Within r2SCAN+rVV10, a gain peak (mostly the O-H stretch of hydrogen-bonded OH bonded to two Hf) in the infrared difference spectrum (after less before, reacting groups only, field normal to the surface, 20 cm-1 line width) of the step OH* + MeSO3H → O3SMe* + H2O on hydroxylated (-111)-oriented monoclinic HfO2 surface with 2.3 × 10¹⁴ terminal and 2.3 × 10¹⁴ bridging OH per cm² (supercell cross-section 1.3 nm²) (remark: not checked against measurements; the product may have lower forms) is found to have a ΔI_IR gained per cell (equal-height single line) of 74 km/mol. An O interstitial defect complexed with a P substitutional in germanium (at the measured lattice, charge +1, Cs symmetry, local vibrational mode: the 4th highest of 4, an asymmetric Ge-P-Ge stretch) was studied in r²SCAN, where its proportion of the vibrational mode's kinetic energy localised on the phosphorus of the defect equals 0.80, its mode KE fraction on one Ge at 2.39 Å from defect P (higher of 2 values) equals 0.08, its mode KE fraction on one Ge at 2.39 Å from defect P (lower of 2 values) equals 0.08 and its vibration angle of the defect's P atom from a ⟨110⟩ direction equals 0 °. Within HSE06-D3(BJ) on r2SCAN+rVV10 geometries, one H2O molecule on a free-standing h-BN sheet one atomic layer thick with a hole made by removing one N atom and its three nearest neighbours, its 6 edge atoms each bearing a single H (activated complex for permeation) is found to have a theoretical band gap at Γ for a periodic sheet of 74 atoms of 5.48 eV. An O atom (bonded to 3 Ga; 2.49 Å from the defect) at interstitial H (charge -1; as a hydroxyl; nearest metals Ga at 2.5 Å, Ga at 2.5 Å, Ga at 2.7 Å, Ga at 2.9 Å and Ga at 3.1 Å) in amorphous Ga2O3 (a-Ga2O3) was studied in LAK on r2SCAN geometries (remark: such values missed their lab check; a learned potential made the glass; metals trap two of the electrons), where its C_Q(¹⁷O) equals 5.40 MHz.